DFT results

r²SCAN ΔSCF on r²SCAN+rVV10 geometries run on bare Co(0001), surface Co atom (bonded to H and 9 Co, and to N of the adsorbate; 0.2 Å above the adsorbate-free surface's top heavy atom) beside the adsorbed product of the step NMe2* → MeN=CH2* + H* (earlier: NMe2 is adsorbed alone), coverage 1.19 per nm² (remark: its lab check passed, but had no case like this; its calibration, in a metal, may not carry over; the product may have lower forms; about the mean of a spin-split line) finished: core-level Co 2p3/2 binding energy (from the Fermi level, calibrated to one measured line) = 778.43 eV
RPBE ΔSCF on r²SCAN+rVV10 geometries run on CoSi2(111) without adsorbates, its outer trilayer consisting of one Co plane between two Si planes, surface Co atom (bonded to 7 Si, and to W of the adsorbate; 0.3 Å below the adsorbate-free surface's top heavy atom) beside reacted WCl6 (split into Cl5W (on Co and Si) and Cl (on Si)), adsorbed at a surface density of 0.91 × 10¹⁴ per cm² (remark: its lab check passed, but had no case like this; its calibration, in a metal, may not carry over; other products may be lower) finished: core-level Co 2p3/2 binding energy (from the Fermi level, calibrated to one measured line) = 778.88 eV
PBEsol ΔSCF on r²SCAN+rVV10 geometries run on bare Pt(111), Co atom (in C5H5Co; bonded to 5 C, and to 3 Pt of the surface) of the adsorbed product of the step Co(C5H5)(CO)* → Co(C5H5)* + CO* (earlier: CoCp(CO)2 dissociates at its bond to CO), coverage 0.94 per nm² (remark: its lab check passed, but had no case like this; the program warned about the relaxation's electronic state; its calibration, in a metal, may not carry over; the product may have lower forms; less sure for a transition metal in a compound) finished: core-level Co 2p3/2 binding energy (from the Fermi level, calibrated to one measured line) = 778.40 eV
RPBE ΔSCF on r²SCAN+rVV10 geometries run on bare Cu(111) surface, Co atom (in C4CoO4; bonded to 4 C, and to 3 Cu of the surface; one of 2 alike) of reacted Co2(CO)8 (split into 2 × C4CoO4 (on Cu)), adsorbed at a surface density of 1.14 × 10¹⁴ per cm² (remark: its lab check passed, but had no case like this; its calibration, in a metal, may not carry over; other products may be lower; less sure for a transition metal in a compound) finished: core-level Co 2p3/2 binding energy (from the Fermi level, calibrated to one measured line) = 779.88 eV
PBEsol ΔSCF on r²SCAN+rVV10 geometries run on clean RuAl(110), Co atom (bonded to 5 C, and to 2 Al and 2 Ru of the surface) of intact adsorbed CoCp2, adsorbed at a surface density of 1.00 × 10¹⁴ per cm² (remark: its lab check passed, but had no case like this; partly dissociated, with a bond stretched by over 18%; may be in another magnetic state; its calibration, in a metal, may not carry over; at best metastable, as a reacted form is lower; less sure for a transition metal in a compound) finished: core-level Co 2p3/2 binding energy (from the Fermi level, calibrated to one measured line) = 777.97 eV